- Sc2TiZn3 [No. 123]: vdW-DF-cx (remark: doubtful: it includes the strain energy of another functional's geometry) heat of formation -0.31 eV per atom
- Sn2PbSi3C4Ge2 [No. 1]: PET-OMat-S (machine-learned potential) heat of formation 0.62 eV per atom